First-principles data

- RbY2TlSe4 [P-6m2]: DFT (PBEsol) calculated minimum direct energy gap 2.407 eV
- AgGa₃ [P4/mmm]: DFT (PBEsol) E_form 0.03 eV per atom